Computed values

Hg₃IrO₆ [#148], (112̄0) slab by r2SCAN => surface energy γ 0.4 J m-2
CaHfSi2O7 [C2] by r2SCAN => r2SCAN phonon thermal conductivity in the a direction at 300 K from Boltzmann transport theory 2.87 W/mK, κ_lat,b (300 K, BTE, r2SCAN) 2.34 W/mK, c-axis lattice thermal conductivity at 300 K from the Boltzmann transport equation with r2SCAN 3.93 W/mK, cutoff MFP giving half of the total lattice thermal conductivity at 300 K by the BTE with the r2SCAN meta-GGA 10.2 nm, isotope-pure κ_ph at T = 300 K, averaged over directions (BTE, r2SCAN) 3.05 W/mK, 4-phonon to total scattering rate ratio for heat-carrying modes (phonon BTE, r2SCAN, 300 K) 20.6 %
CdSnIrO6 [P312], temperature: 300 by Boltzmann equation in r²SCAN (remark: without scattering by spins) => isotropic average of the lattice thermal conductivity at 300 K at the r2SCAN level 6.4 W/mK, smallest principal value of the lattice thermal conductivity tensor at 300 K from the Boltzmann transport equation with r²SCAN 4.25 W/mK, highest-to-lowest directional ratio of lattice thermal conductivity κ_l at 300 K obtained by solving the BTE with r2SCAN force constants 1.75
U2Fe2C3 [C2/m], (100) surface by r2SCAN => surface energy γ 2.0 J m-2
F₄MgMn [#14] by r²SCAN+U => maximum magnetic moment on an individual atom 4.24 Bohr magnetons, magnetization 0.00 T, min(E_non-FM) − E_FM -9 meV per magnetic atom
Fe₃Pt [#225] by r2SCAN => ρ_calc 11.61 g/cm^3, formation energy with respect to competing phases 27 meV per atom, cohesive energy (E_coh) 5.09 eV atom⁻¹, D(E_F) 0.58 per eV per atom
BaFe₂N₂ [#15] by r2SCAN => total magnetic moment per atom 0.0 μB per atom
O₃TlY [#185] by r2SCAN => high-frequency dielectric constant 4.90, frequency of the lowest-lying optic mode at the zone centre 52 cm^-1, highest zone-centre vibrational frequency including the LO shift 597 cm^-1